First-principles data

| crystal | symmetry | functional | result | lab value |
|---|---|---|---|---|
| Zr3PtCu2Al3 | P-62m | PBEsol with spin–orbit coupling | λ$_{ep}$ 0.26; Σλ_ν/λ for the three lowest phonon branches (ν = 1–3) 14 %; superconducting transition temperature 0.00 K; T$_c$^aniso 0.00 K; phonon-enhanced Sommerfeld coefficient 13 mJ/(K² mol of formula units); N_↑(E$_F$) + N_↓(E$_F$) 0.47 per eV per atom | - |
| Sc2TiN3 | I4/mmm | r²SCAN | λ$_{ep}$ 0.44; Σλ_ν/λ for the three lowest phonon branches (ν = 1–3) 43 %; superconducting transition temperature 1.3 K; T$_c$^aniso 11 K; critical temperature T$_c$ estimated with McMillan's equation 1.5 K; T$_c$^AD 1.5 K | - |
| TiAl3 | I4/mmm | r²SCAN | λ$_{ep}$ 0.14; Σλ_ν/λ for the three lowest phonon branches (ν = 1–3) 8 %; superconducting transition temperature 0.00 K; T$_c$^aniso 0.00 K; phonon-enhanced Sommerfeld coefficient 3.2 mJ/(K² mol of formula units); N_↑(E$_F$) + N_↓(E$_F$) 0.30 per eV per atom | - |
| titanium phosphide Ti$_2$P | P-62m | r²SCAN | λ$_{ep}$ 0.67; Σλ_ν/λ for the three lowest phonon branches (ν = 1–3) 16 %; superconducting transition temperature 6.2 K; T$_c$^aniso 7.8 K; critical temperature T$_c$ estimated with McMillan's equation 6.6 K; T$_c$^AD 6.8 K | - |
| Hf | P63/mmc | PBEsol with spin–orbit coupling | λ$_{ep}$ 0.91; Σλ_ν/λ for the three lowest phonon branches (ν = 1–3) 28 %; superconducting transition temperature 5.7 K; T$_c$^aniso 5.9 K; critical temperature T$_c$ estimated with McMillan's equation 5.8 K; T$_c$^AD 6.0 K | Hf (hcp, P63/mmc): electron–phonon coupling constant = 0.41 (by McMillan's formula, from Tc and Debye temperature with mu* = 0.17); Hf (hexagonal, P63/mmc): superconducting temperature = 0.13 K |
| barium tantalum oxide Ba$_2$TaO$_4$ | I4/mmm | PBEsol with spin–orbit coupling | λ$_{ep}$ 0.37; Σλ_ν/λ for the three lowest phonon branches (ν = 1–3) 14 %; superconducting transition temperature 0.22 K; T$_c$^aniso 0.31 K; critical temperature T$_c$ estimated with McMillan's equation 0.27 K; T$_c$^AD 0.28 K | - |
| intermetallic Ba$_4$RhAuZn$_2$ | P-6m2 | r²SCAN | λ$_{ep}$ 0.27; Σλ_ν/λ for the three lowest phonon branches (ν = 1–3) 31 %; superconducting transition temperature 0.00 K; T$_c$^aniso 0.00 K; phonon-enhanced Sommerfeld coefficient 11 mJ/(K² mol of formula units); N_↑(E$_F$) + N_↓(E$_F$) 0.48 per eV per atom | - |
| Ag4Zn5 | I4/mmm | r²SCAN | λ$_{ep}$ 0.40; Σλ_ν/λ for the three lowest phonon branches (ν = 1–3) 29 %; superconducting transition temperature 0.19 K; T$_c$^aniso 0.22 K; critical temperature T$_c$ estimated with McMillan's equation 0.23 K; T$_c$^AD 0.23 K | - |
| strontium nickel copper silicide Sr$_2$Ni$_3$CuSi$_2$ | P3m1 | r²SCAN | λ$_{ep}$ 0.27; Σλ_ν/λ for the three lowest phonon branches (ν = 1–3) 12 %; superconducting transition temperature 0.00 K; T$_c$^aniso 0.14 K; phonon-enhanced Sommerfeld coefficient 10 mJ/(K² mol of formula units); N_↑(E$_F$) + N_↓(E$_F$) 0.43 per eV per atom | - |
| terbium nickel germanide TbNiGe$_2$ | Cmcm | r²SCAN | λ$_{ep}$ 0.46; Σλ_ν/λ for the three lowest phonon branches (ν = 1–3) 21 %; SC transition temperature with 4f magnetism ignored 0.68 K; anisotropic superconducting T$_c$ neglecting 4f magnetic moments 0.90 K; T$_c$ (McMillan, no 4f moments) 0.78 K; superconducting T$_c$^AD with 4f magnetism ignored 0.79 K | - |
| hexagonal GaPtMn | - | PBEsol | spin-resolved e-ph coupling parameter λ (minority spin) 0.62; minority-spin transport electron-phonon coupling constant 0.67 | - |
| intermetallic Ti$_4$WIr$_3$ | I4/mmm | r²SCAN | λ$_{ep}$ 0.46; Σλ_ν/λ for the three lowest phonon branches (ν = 1–3) 41 %; superconducting transition temperature 0.61 K; T$_c$^aniso 0.77 K; critical temperature T$_c$ estimated with McMillan's equation 0.73 K; T$_c$^AD 0.74 K | - |